With HSE, we obtain for AlScN2 [P4/mmm] (+1.6% (001) biaxial strain, out-of-plane dimension fixed) a calculated smallest direct gap of 1.872 eV. With rMS-RPBEl, we obtain for K2GeH6 [P-3m1] a calculated smallest direct gap of 1.502 eV. With HSEsol, we obtain for corundum-type Ga2O3 (+3% (10-10) biaxial strain, out-of-plane dimension fixed) a calculated smallest direct gap of 3.932 eV. In the lab, unstrained Ga2O3 (corundum, R-3c) shows a smallest direct gap of 5.32 eV. With AM05, we obtain for Pt2Rb3KH4 [P-4m2] (uniaxially strained by -0.8% along [100]) a calculated smallest direct gap of 1.853 eV. Calculations on ZnMgGe2P4 [I-4] (at the lattice parameters of MgCdGe2P4) with r²SCAN yield a calculated smallest direct gap of 1.314 eV. Calculations on B5N3PAs [Imm2] with M06-SX yield a calculated smallest direct gap of 1.423 eV. Calculations on HgSnS2 [P3m1] (uniaxially strained by +0.5% along [11-20]) with r²SCAN (remark: doubtful: it relaxed to a cell whose proportions differ from the given one's by over 8%) yield a calculated smallest direct gap of 0.954 eV. With PBEsol+D3(BJ), we obtain for AuKO2 [Cmcm] (+1.5% (001) biaxial strain) a calculated smallest direct gap of 1.921 eV. With M11, we obtain for IrAsTe [P2_13] a calculated smallest direct gap of 6.323 eV. Calculations on CaCs2I3Cl [Immm] with HLE17 yield a calculated smallest direct gap of 4.709 eV. With HSE, we obtain for Cd3Zn3S2Te4 [P3m1] (+2.25% shear strain between [1-100] and [0001]) a calculated smallest direct gap of 0.911 eV, an energy relative to the unstrained cell of 0.724 meV/atom and a shear stress of 0.357 GPa. Calculations on CuYSrSe3 [Cmcm] with HSE yield a calculated smallest direct gap of 2.186 eV. With HSE, we obtain for Mg3Te2S [Cc] (under 1 GPa pressure) a calculated smallest direct gap of 3.264 eV. With HSE, we obtain for ScY3O6 [R-3] (uniaxially strained by -2% along [11-20]) a calculated smallest direct gap of 6.176 eV. Calculations on KRbO [F-43m] with HSE yield a calculated smallest direct gap of 3.491 eV. With evGW0@r2SCAN, we obtain for RuScNaH6 [F-43m] (at the lattice parameters of NaYRuH6) a calculated smallest direct gap of 3.761 eV.